Calculated properties

Calculations on the reaction HF(g) → HF(surface, split or whole) on reconstructed fluorinated h-La₂O₃(0001) with F, after adsorption of 0.8 HF per nm² (1.20 nm² surface cell) with rev-vdW-DF2//r2SCAN+rVV10 (remark: not checked against measurements; a rebuilt layer, which a real surface needn't reach) yield an average reaction energy from zero to this coverage of -1.05 eV.
With RPBE//r2SCAN+rVV10, we obtain for the reaction O(surface) + 1/2 S2(g) → S(surface) + 1/2 O2(g) on S-substituted monoclinic WO₃(001) (0.9 O/nm² replaced, initially bare surface) (1.08 nm² surface cell) (remark: not checked against measurements) an average reaction energy from zero to this coverage of 1.80 eV.
Calculations on the reaction HI(g) → I(surface) + 1/2 H2(g) on initially unpassivated, dimerized germanium (100) in the buckled p(2×2) structure, after adsorbing 9.4 iodine atoms per nm² (1.28 nm² surface cell) with rev-vdW-DF2//r2SCAN+rVV10 (remark: r2SCAN+rVV10 missed its lab check on metals; a rebuilt layer, which a real surface needn't reach) yield an average reaction energy from zero to this coverage of -1.04 eV.
Calculations on the reaction HF(g) → HF(surface, split or whole) on NH₂/H-terminated GaN(10-10) (NH₂ on every top Ga, H on every top N) with 8.1 HF nm⁻² adsorbed (0.99 nm² surface cell) with RPBE//r2SCAN+rVV10 (remark: not checked against measurements) yield an average reaction energy from zero to this coverage of -0.93 eV and an average reaction energy from 6.1 per nm² to this coverage of -0.77 eV.
Calculations on the reaction OH(surface) + 1/2 Cl2(g) → Cl(surface) + 1/2 O2(g) + 1/2 H2(g) on rearranged form of hydroxylated tetragonal SrTiO3(001), SrO-ended, with OH that bridge two Sr and lattice OH, after replacing 0.8 OH per nm² by Cl (1.21 nm² cell) with HSE06//r2SCAN+rVV10 (remark: not checked against measurements) yield an average reaction energy from zero to this coverage of 0.49 eV.
With r2SCAN+rVV10, we obtain for the reaction HF(g) → F(surface) + 1/2 H2(g) on rearranged form of bare C54-TiSi₂(001), after adsorbing 30.6 F per nm² (1.57 nm² surface cell) (remark: not checked against measurements; a rebuilt layer, which a real surface needn't reach) an average reaction energy from zero to this coverage of -1.44 eV.
Calculations on the reaction 1/2 Cl2(g) → Cl(surface) on initially bare In0.5Ga0.5As(110), after adsorbing 2.7 Cl per nm² (1.46 nm² cell) with RPBE//r2SCAN+rVV10 (remark: r2SCAN+rVV10 missed its lab check on metals; a rebuilt layer, which a real surface needn't reach; the alloy is an ordered stand-in) yield an average reaction energy from zero to this coverage of -1.57 eV and an average reaction energy from 1.4 per nm² to this coverage of -1.65 eV.
With rev-vdW-DF2//r2SCAN+rVV10, we obtain for the reaction H(g) → H(surface) on Au(100) surface carrying 5.9 adsorbed hydrogen atoms per nm², with no termination before adsorption (1.34 nm² surface cell) (remark: r2SCAN+rVV10 missed its lab check) an average reaction energy from zero to this coverage of -2.36 eV.
With HSE06//r2SCAN+rVV10, we obtain for the reaction H(surface) + 1/2 I2(g) → I(surface) + 1/2 H2(g) on H-capped 4H-SiC(000-1) with 12.2 H per nm² swapped for I (one H on every top C before exchange) (0.98 nm² surface cell) (remark: r2SCAN+rVV10 missed its lab check on metals; a rebuilt layer, which a real surface needn't reach; on the hexagonally stacked one of this polytype's two terraces) an average reaction energy from zero to this coverage of 1.98 eV.
Calculations on the reaction HBr(g) → Br(surface) + 1/2 H2(g) on Ir(100) surface carrying 10.2 adsorbed bromine atoms per nm², with no termination before adsorption (1.18 nm² surface cell) with r2SCAN+rVV10 (remark: this method missed its lab check) yield an average reaction energy from zero to this coverage of -1.13 eV.
With rev-vdW-DF2//r2SCAN+rVV10, we obtain for the reaction OH(surface) + 1/2 Cl2(g) → Cl(surface) + 1/2 O2(g) + 1/2 H2(g) on Si(111), with one OH on each top Si atom, after replacing 7.8 OH per nm² by Cl (1.15 nm² cell) (remark: r2SCAN+rVV10 missed its lab check on metals) an average reaction energy from zero to this coverage of 1.41 eV.
With rev-vdW-DF2//r2SCAN+rVV10, we obtain for the reaction O(g) → O(surface) on initially bare NiSi(010), in the setting Pnma, whose b is the shortest axis, after adsorbing 28.3 O per nm² (1.13 nm² cell) (remark: not checked against measurements; a rebuilt layer, which a real surface needn't reach; r2SCAN+rVV10's magnetism here may be an artefact; the starting surface has a lower form) an average reaction energy from zero to this coverage of -6.88 eV.